Q: What does DD-PBE0 on HSE06 geometries give for Rh_{Si} in 4H-SiC in No. 186 (4H polytype, charge 0, spin 1/2, on the hexagonal site of Si, about Cs symmetry, nucleus: Rh with 4 C at 1.98 to 2.06 Å, part of the defect and with the most spin)?
A: The spin density integrated over the atom's Voronoi cell is 0.397 electrons.

Q: What does HSE06 give for Cu on Zn's site next to Li on Zn's site in wurtzite ZnO in P63mc (charge 0, spin 1, about Cs symmetry, nucleus: Cu with 4 O at 1.85 to 1.92 Å, part of the defect and with the most spin)?
A: The spin density integrated over the atom's Voronoi cell is 1.003 electrons, the spin-up minus spin-down s occupation in the atom's PAW sphere is -0.008 electrons, the spin-up minus spin-down p occupation in the atom's PAW sphere is 0.018 electrons and the d-projected spin magnetization within the atom's PAW sphere is 0.974 electrons.